DFT results

formula; symmetry; system; method; remark; result
IrSbTe (100); #29; 9.6 Å film; GGA-PBE; doubtful: the gap is so narrow that the bands may be crossed or inverted; computed direct band gap 0.302 eV
strontium barium rhodium oxide (SrBaRhO4); #107; -; SCAN; -; density of electronic states g(E) within roughly 0.4 eV on either side of the Fermi level 0.375 states/eV per atom
Fe-Co-Ni-Al compound FeCoNiAl; #99; -; PET-OMat-S (machine-learned potential); -; mean atomic volume 11.8 Å³/atom
WPtS3Te; #156; Ta_W defect, 1 in 4; rev-vdW-DF2; -; "unit-cell edge length a 3.413 Å; ⟨d_NN⟩ (dopant site, 6-fold coordination) 2.623 Å; relative change in volume per atom 0.382 %"
InGaAl2SbAs3; Pm; -; PET-OMat-S (machine-learned potential); -; incompressibility 54 GPa
Zn6P3Br2Cl; P31m; -; PBE+D3(BJ); -; computed electronic band gap 0.00 eV
rubidium trisulfide (Rb2S3); #36; (100) face, 3.8 Å film; GGA-PBE; -; "nearest-neighbor distance averaged over all atoms 2.521 Å; separation of the film's two opposite outermost atomic planes 3.374 Å; shortest interatomic distance 2.089 Å"
BaMnCoAs2; I-4m2; (100) surface, 6.0 Å film; GGA-PBE; -; E_surf 0.93 J m-2